First-principles data

At the r2SCAN level, a thin film exposing the (001) face of SnSr2 (~10 Å thick, outermost Sr replaced by Ba) shows an electron affinity (EA) of 1.90 eV.
According to PBEsol, the RuNiLaBaO6(100) surface (space group I-4) (5.5 Å thick film) has an electron affinity (EA) of 4.04 eV.
According to r2SCAN, the Hg3MgSeTe3(11-20) surface (space group R3m) (6.8 Å thick film) has an electron affinity (EA) of 4.09 eV.
According to HSE12, the (100) surface of CuIn2PSe2 (space group I-4m2) (10.3 Å film) has an electron affinity (EA) of 4.27 eV.
According to HSEsol, a thin film exposing the (110) face of MnTlCs2Cl6 (with a thickness of about 8 Å, orientation given in the ordered crystal's own axes) (remark: doubtful: this k-mesh is coarse for a metal) has an electron affinity (EA) of 5.31 eV.
According to PBEsol, the Zn2MgP2(11-20) surface (space group P-3m1) (3.9 Å thick film) has an electron affinity (EA) of 3.65 eV.
At the LDA level, the AlInSc2N4(110) surface (space group P4/mmm) (11.1 Å thick film) shows an electron affinity (EA) of 3.82 eV.
According to r²SCAN+rVV10, the Mn2Rb3Br7(100) surface (space group I4/mmm) (7.9 Å thick film) (remark: not the ground state) has an electron affinity (EA) of 2.80 eV.
At the r2SCAN level, the (11-20) surface of Sc2Te3 (space group R-3) (10.6 Å film) shows an electron affinity (EA) of 4.89 eV.
According to r2SCAN, the LiSb3O4Cl2(110) surface (space group Amm2) (3.7 Å thick film) has an electron affinity (EA) of 2.46 eV.
At the r2SCAN level, the GaTlO2(010) surface (space group Ima2) (4.0 Å thick film) shows an electron affinity (EA) of 3.04 eV.
According to HISS, the V2CuO6(110) surface (space group P-1) (6.4 Å thick film) has an electron affinity (EA) of 5.03 eV.